Simulation summary

Si(111) with one H on each top Si atom, etch step (*Si)GeH2F + HF(g) → *SiH + GeH2F2(g) (HF breaking the last Ge-Si back bond), surface unit cell of 1.15 nm² by r2SCAN+rVV10 -> zero-point energy correction to the activation barrier, relative to the adsorbed state -0.13 eV, zero-point vibrational energy correction to the TS energy, with separated reactants as the zero of energy -0.06 eV, ZPE contribution to the adsorption energy of the unreacted adsorbed state 0.07 eV, zero-point contribution to the reaction energy with reactants and products both at infinite separation 0.01 eV
α-cristobalite SiO₂(101) surface with a single-silanol density of 4.9 nm⁻², reaction O-SiMe2(NMe2)* + HCOOH → O-SiMe2(O2CH)* + HNMe2 (co-reactant's ligand exchange; following O-H* + SiMe2(NMe2)2 → O-SiMe2(NMe2)* + HNMe2; the grafted Si is bonded to one O of the surface), surface cell area 1.63 nm² by r2SCAN+rVV10 (remark: the saddle may be that of another motion) -> ΔZPE‡ (transition state minus adsorbed state) 0.05 eV, ZPE correction to the apparent activation barrier, measured from the separated reactants 0.05 eV